When the (010) surface of Sc3Ga2N5 in Immm (4.4 Å film) is calculated with r2SCAN meta-GGA, the IP is 4.18 eV.
We ran r2SCAN meta-GGA on the (11-20) surface of NaLuPo2 in R-3m (8.8 Å film) and found that its IP is 4.81 eV.
When a (001)-oriented Tl₂ZnF₄ surface in #139 (slab thickness = 20.7 Å) is calculated with HLE16, the IP is 7.43 eV.
When a sheet of MgSnAt4 is calculated with HSE06 hybrid DFT, the IP is 5.73 eV.